First-principles data

* NiP2Se6 (#5): r²SCAN+rVV10 electron mass within layers 1.2 m_e, electron density of states mass 2.5 m_e, effective density of conduction states at 300 K 9.8e+19 per cm³, distance to the next conduction band 0.25 eV, hole mass 0.88 m_e, hole mass within layers 0.64 m_e
* Pd7MnSb2As2 (#139): r²SCAN states at the Fermi level per eV per atom of its element (Mn 3d) 0.18, states at the Fermi level per eV per atom of its element (Pd 4d) 0.21, states at the Fermi level per eV per atom of its element (Sb 5s) 0.063, states at the Fermi level per eV per atom of its element (Sb 5p) 0.48, states at the Fermi level per eV per atom of its element (As 4s) 0.029, states at the Fermi level per eV per atom of its element (As 4p) 0.48
* SnZnLa (#194): r²SCAN mean Bader basin volume (La) 25.1 Å³, mean Bader basin volume (Zn) 21.4 Å³, mean Bader basin volume (Sn) 32.6 Å³
* Cu2Au4Ga (I4/mmm): r²SCAN states at the Fermi level per eV per atom of its element (Cu 3d) 0.14, states at the Fermi level per eV per atom of its element (Au 5d) 0.097, states at the Fermi level per eV per atom of its element (Ga 4s) 0.078, states at the Fermi level per eV per atom of its element (Ga 4p) 0.53
* K10O3I4 (#139): r²SCAN+rVV10 nearest neighbours (K–O) 2.54 Å, nearest neighbours (K–I) 3.55 Å
* Rh2TaZr (#38): r²SCAN resistivity times mean free path along worst axis 21.9 ×10⁻¹⁶ Ω m²
* Au2CuMn (#59): r²SCAN log moment slope with log volume 0.25, hydrostatic bulk modulus 134 GPa
* PdSrCsF6 (#74): r²SCAN shifted to the HSE06 gap refractive index at long wavelengths 1.63, electronic permittivity 2.67, refractive index at 589 nm 1.70, birefringence at long wavelengths 0.125, birefringence at 589 nm 0.241, Abbe number 9.4